Computed values

Q: What does rev-vdW-DF2 give for an atomically thin sheet of PtPdSe₂S₂ (space group Pc) (2 layers)?
A: The mh* (harmonic average over directions) is 1.168 m₀.

Task: estimate the PBEsol result for InAlO₃ (space group Cm) (remark: doubtful).
Answer: mh* (harmonic average over directions) 3.342 m₀